Computed values

[r²SCAN+rVV10] methylated amorphous SiO2 (a model of SiOCH), with 2.8 Si-CH3 and 1.4 OH per nm², reaction Ru(tmm)(CO)3 → Ru(tmm)(CO)2* + CO (Ru(tmm)(CO)3 = tricarbonyl(trimethylenemethane)ruthenium) at a full inhibitor layer of (dimethylamino)trimethylsilane (bound by SiMe3(NMe2) + H* → SiC3H9* + C2H7N; 0.7 per nm²), 1.45 nm² cell (remark: one patch of a glass that a learned potential made; the slab may have a lower form): length of the reacting Ru–O bond in the transition-state structure = 2.83 Å, length of the reacting Ru–C bond in the transition-state structure = 2.91 Å